Computed values

- CrTaC2 (space group P4/mmm), (110) surface, 8.6 Å film: PBEsol surface formation energy 1.60 J m-2